{"compound": "rutile SnO2", "space_group": "P42/mnm", "system": "C on O's site, charge -1, 1 unpaired electron", "method": "PBEsol", "minimum principal value of the onsite force-constant tensor Φ_ii of the carbon atom [eV/Å²]": 3.7, "intermediate principal value of the onsite force-constant tensor Φ_ii of the carbon atom [eV/Å²]": 19.4, "on-site force constant of C along the stiffest direction [eV/Å²]": 30.9}